First-principles data

When a surface Al atom (bonded to 3 O, and to N of the adsorbate; 0.3 Å above the adsorbate-free surface's top heavy atom) beside intact adsorbed N2H4 on clean (0001) face of Al2O3 in the alpha phase (adsorbed at a surface density of 0.73 × 10¹⁴ per cm²) is calculated with r2SCAN ΔSCF on r2SCAN+rVV10 geometries, the EB(Al 2p3/2) − EB(substrate Al 2p3/2) is -0.39 eV, the initial-state component of the Al 2p3/2 binding energy shift with respect to the substrate line is -0.79 eV and the Al 2p3/2 final-state shift vs. the substrate line is 0.40 eV. When a surface Al atom (bonded to 6 Ni and 2 Al, and to Cl of the adsorbate; 0.2 Å above the adsorbate-free surface's top heavy atom; one of 2 alike) beside intact adsorbed AlMeCl2 on bare NiAl(110) (coverage 1.08 per nm²) is calculated with RPBE ΔSCF on r2SCAN+rVV10 geometries (remark: its lab check passed, but had no case like this), the EB(Al 2p3/2) − EB(substrate Al 2p3/2) is 0.45 eV.